rev-vdW-DF2//r2SCAN+rVV10 predicts that the reaction Ta-O-H* + AlMe3 → Ta-O-AlMe2* + CH4 (next cycle's ligand exchange; following O-H* + TaCl5 → O-TaCl4* + HCl and then O-TaCl4* + H2O → O-TaCl3(OH)* + HCl and then O-TaCl3(OH)* + H2O → O-TaCl2(OH)2* + HCl and then O-TaCl2(OH)2* + H2O → O-TaCl(OH)3* + HCl and then O-TaCl(OH)3* + H2O → O-Ta(OH)4* + HCl; the grafted Ta is bonded to one O and one OH of the surface) on α-cristobalite SiO₂(101) surface with 4.9 single silanol groups/nm² (1.63 nm² supercell) (remark: r2SCAN+rVV10 missed its lab check on barriers) has a transition-state energy above the adsorbed reactants of 0.74 eV, a ΔE‡ relative to separated reactants of -0.62 eV and an activation barrier for the reverse reaction, starting from the adsorbed products of 1.95 eV.